Simulation summary

1. SnZr8(110) surface [I4/mmm], 6.8 Å film: HISS E_vac − E_F 3.78 eV
2. Cr3B2(101) surface [P4/mbm], 8.9 Å film: DFT-LDA E_vac − E_F 4.50 eV
3. MoV3(110) surface [Fm-3m], 8.5 Å film: HISS E_vac − E_F 4.85 eV
4. Ag4RhSc5(101) surface [P4/mmm], 6.5 Å film: optB88-vdW E_vac − E_F 3.55 eV
5. In2CuLa, thin film exposing the (001) face, about 11 Å thick (on the ordered crystal's own axes), with Ga for the outermost In: hybrid DFT (HSE06) E_vac − E_F 3.95 eV
6. Zn7Hf6(10-11) surface [R-3m], 13.3 Å film: vdW-DF2 E_vac − E_F 3.39 eV
7. Hf3Sc2N4(10-11) surface [P-3m1], 10.8 Å film: rev-vdW-DF2 E_vac − E_F 3.63 eV
8. NiPt2Y3(001) surface [P21/m], 10.5 Å film: r2SCAN+rVV10 E_vac − E_F 2.58 eV
9. AlFe3Si2(110) surface [P4/mmm], 5.8 Å film: DFT (PBEsol) E_vac − E_F 4.95 eV
10. WB2(11-20) surface [R-3m], 11.7 Å film: r2SCAN+SOC E_vac − E_F 4.47 eV
11. Hf5NbIn2 [I4/mmm], (100) surface, 4.3 Å film: DFT (r2SCAN) E_vac − E_F 4.05 eV
12. ZnPt6La2(0001) surface [P-3m1], 12.1 Å film: DFT (r2SCAN) (remark: doubtful) E_vac − E_F 4.79 eV
13. BaPtGa [P213], (001) surface, 10.2 Å film: r2SCAN+rVV10+SOC E_vac − E_F 2.98 eV
14. AuW(110) surface [Pm-3m], 13.6 Å film: DFT (PBEsol) E_vac − E_F 5.11 eV
15. Pd3Sc2Y(110) surface [P4/mmm], 9.4 Å film: DFT (r2SCAN) E_vac − E_F 3.36 eV
16. In3Se4, neutral In vacancy (6-fold site) in a sheet, 28-atom cell: SCAN+rVV10 (remark: doubtful) E_vac − E_F 5.78 eV
17. NbHfCS(11-20) surface [P-6m2], 6.6 Å film: DFT (PBEsol) E_vac − E_F 3.78 eV
18. GaRhO4(100) surface [I41md], 9.5 Å film: DFT (PBEsol) E_vac − E_F 6.90 eV
19. Ni3Cs2S4(110) surface [Fmmm], 10.1 Å film: GAM E_vac − E_F 3.50 eV
20. MnMoV2(110) surface [Fm-3m], 4.2 Å film: DFT (r2SCAN) E_vac − E_F 4.45 eV
21. ZnCr4V5(110) surface [P4/mmm], 8.2 Å film: hybrid DFT (HSE06) E_vac − E_F 4.89 eV
22. MnCo4 [I4/m], (110) surface, 3.9 Å film: BEEF-vdW E_vac − E_F 4.73 eV
23. GaNi2Y(10-10) surface [R-3m], 11.8 Å film: AM05 E_vac − E_F 3.25 eV
24. RhPt5Pd4 [P4/mmm], (110) surface, 7.8 Å film: DFT (PBEsol) E_vac − E_F 5.44 eV